Calculated properties

* CuGaP₂S₆ monolayer with the CuInP₂S₆ prototype structure, uniform polarization reversal at fixed lattice, starting with the dipole pointing up, s is the path length over all atoms: r2SCAN+rVV10 (remark: not checked against measurements) electrostatic potential step at s = 0.27 Å (vacuum above minus below) 0.42 V, electrostatic potential step at s = 0.54 Å (vacuum above minus below) 0.34 V, electrostatic potential step at s = 0.81 Å (vacuum above minus below) 0.24 V, electrostatic potential step at s = 1.05 Å (vacuum above minus below) 0.13 V, electrostatic potential step at s = 1.35 Å (vacuum above minus below) 0.00 V
* m-hafnium oxide, defect pair of a substitutional C impurity at the O site and a substitutional Ta impurity at the Hf site, charge 0, spin 1/2, on the O site with 4 Hf at a mean 2.20 Å, about C1 symmetry, nucleus: Ta with 6 O at 1.96 to 2.26 Å and 1 C at 2.03 Å, part of the defect, 2.03 Å from the atom with the most spin: DD-PBE0 on HSE06 geometries (remark: transition-metal guests' couplings missed their lab check; this charge is never the stable one; the isotropic part lacks core polarization) axial ¹⁸¹Ta hyperfine coupling b (A∥ = a + 2b) 3.87 MHz